Calculated properties

compound; symmetry; functional; bulk modulus [GPa]
CsCdZn3Ga3Al2Te3Se9; P1; r2SCAN+rVV10; 37
KRuIr3As4; Pma2; r²SCAN; 37
Na8SiO6; P63cm; r²SCAN; 54
KSc3O4; R-3m; r²SCAN; 138